First-principles data

RPBE run on substitutional Zn on Cu sites at the θ-CuAl2 (112)[1-10] symmetric tilt boundary, solute coverage of 1.21 nm⁻² (remark: not checked against measurements; may include another fault beside the boundary; a lower structure may exist) finished: segregation energy from the same sort of site in bulk CuAl2 (negative if bound) (most stable site) = -0.13 eV